Rb3Br2Cl [P4/mmm] by r2SCAN+rVV10 => volume 32.4 Å³/atom
MnPd8Te2 [C2/m] by r²SCAN => shear modulus 23 GPa, Young's modulus 65 GPa
ordered Mg0.25Hg0.0625Cd0.5Zn0.1875Te [I-4] by HSEsol => calculated band gap 1.90 eV
LiAlTiO4 [Imma], (110) surface by r²SCAN => ionization potential 6.48 eV
antiperovskite Ti3TlC by r²SCAN => shear modulus 82 GPa, Young's modulus 209 GPa
HfZn3 [Pm-3m] by r²SCAN => bulk modulus 113 GPa
NdDyTe2 [R3m] by r2SCAN+rVV10 => density 7.72 g/cm³, energy above competing phases -9 meV/atom, states at Fermi level 0.27 per eV per atom
AgIn4AlSe8 [P-42m], (001) surface by r2SCAN+rVV10 => surface energy 0.30 J/m2
delafossite CuFeO2 [R-3m] by a learned potential, on slabs that it relaxed and DFT didn't => mean surface energy of the equilibrium shape, from slabs that a learned potential relaxed and DFT didn't 0.97 J/m², share of the equilibrium shape on its main form of face, from slabs that a learned potential relaxed and DFT didn't 88 %, flatness of the equilibrium shape, from slabs that a learned potential relaxed and DFT didn't 1, elongation of the equilibrium shape, from slabs that a learned potential relaxed and DFT didn't 1.858, sphericity of the equilibrium shape, from slabs that a learned potential relaxed and DFT didn't 0.81
In3AsS2 [Immm] by r²SCAN => magnetic moment 0.00 μB/atom
GdBiSe3 [R3m] by HSE => calculated band gap 1.59 eV
(101)-oriented SrMgSn surface [Pnma] by r²SCAN => work function 2.62 eV